Simulation summary

1. MoPt₂Si₃ (space group Pmc2₁): the RPA on the bulk modulus (on r2SCAN's orbitals) bulk modulus in the random-phase approximation 210 GPa